OsNi2Na3O6 (C2/m)
functional: r²SCAN+U
net moment: 0.00 μB per atom

CsRb5Bi2 (P3m1)
functional: r²SCAN+rVV10
bulk modulus: 11 GPa

Au2RhTa (Pmma)
functional: DFT-r2SCAN
interband ε2 (3 eV): 19
interband ε2 (5 eV): 12

AgInHfS3 (Cmcm)
functional: DFT-r2SCAN
shear modulus: 25.3 GPa
Young's modulus: 65.3 GPa
Poisson ratio: 0.29
density: 5.91 g/cm³
hydrostatic bulk modulus: 47.2 GPa
universal anisotropy index: 1.2

Cu5Pt3 (Cmmm)
functional: DFT-r2SCAN
volume: 13.0 Å³ per atom

SnZrCa2O6 (R3)
functional: DFT-r2SCAN
hole mass (in the ab plane): 5.3 m_e
hole mass (along c): 7.5 m_e

FeTl3Cl5 (I422)
functional: r²SCAN+U+rVV10
band centre from the valence band top (filled shells, Cl 3p): -2.42 eV

InIrRuZr (F-43m)
functional: DFT-r2SCAN
volume: 16.9 Å³ per atom

polonium(IV) fluoride (I41/amd)
functional: r²SCAN+SOC
valence spin splitting: 0.00 meV
valence spin splitting coefficient α: 0.00 eV Å
conduction spin splitting: 0.00 meV
conduction spin splitting coefficient α: 0.00 eV Å

Zr2Nd2O5S2 (I4/mmm)
functional: DFT-r2SCAN
hole mass (in the ab plane): 0.48 m_e

In4AgMg5 (P4/mmm)
functional: DFT-r2SCAN
field gradient Vzz (Ag): 2.79 ×10²¹ V/m²
field gradient's asymmetry (Ag): 0.00

V2TaHfGe2 (P4mm)
functional: DFT-r2SCAN
states at the Fermi level: 0.40 per eV per atom

ThCr2Si2-type Co2SrSi2
functional: DFT-r2SCAN
mean Bader basin volume (Sr): 17.3 Å³
mean Bader basin volume (Co): 14.8 Å³
mean Bader basin volume (Si): 17.9 Å³

Pd3Ba2P (Pmm2)
functional: DFT-r2SCAN
bulk modulus: 63 GPa

Nb2Tl4O7 (P-3m1)
functional: r²SCAN+rVV10
energy above hull: 47 meV/atom
cohesive energy: 5.22 eV/atom
density: 7.22 g/cm³
formation energy with spin-orbit coupling: -1.875 eV/atom

Ta2O3(SeO4)2 (R-3m)
functional: r²SCAN+rVV10
hole mass (in the ab plane): 2.5 m_e
hole mass (along c): 21 m_e

Rh7Pt4Ga (P-1)
functional: DFT-r2SCAN
energy of formation: -0.14 eV per atom

NpHgNaCl6 (P312)
functional: r²SCAN+rVV10
volume: 28.0 Å³ per atom

La2RhPt7Ge (Amm2)
functional: DFT-r2SCAN
absorption of a small sphere in water (400 to 700 nm): 16 μm²/μm³
absorption of a small sphere in water (700 to 1350 nm): 3.8 μm²/μm³

ordered NaLiPS3 (C2/m)
functional: DFT-r2SCAN
electron density of states mass: 0.65 m_e
effective density of conduction states at 300 K: 1.3e+19 per cm³
distance to the next conduction band: 0.92 eV
hole mass: 1.7 m_e
hole density of states mass: 2.1 m_e
effective density of valence states at 300 K: 7.9e+19 per cm³

CaKHF2 (P4/mmm)
functional: DFT-r2SCAN
electrons per atom (filled shells, K 3p): 6.0
band centre from the valence band top (filled shells, K 3p): -13.02 eV
electrons per atom (filled shells, H 1s): 1.6
band centre from the valence band top (filled shells, H 1s): -0.69 eV
electrons per atom (filled shells, F 2p): 5.8
band centre from the valence band top (filled shells, F 2p): -3.70 eV

Nb6RuPd (I4/mmm)
functional: DFT-r2SCAN
permittivity at 633 nm (ε1): -12
permittivity at 633 nm (ε2): 33

Ni2Y3Si4 (C2/m)
functional: DFT-r2SCAN
permittivity at 633 nm (ε1): -0.61
permittivity at 633 nm (ε2): 12

Ga3Co13 (Amm2)
functional: DFT-r2SCAN
mean Bader charge (Co): -0.05 e
mean Bader charge (Ga): 0.20 e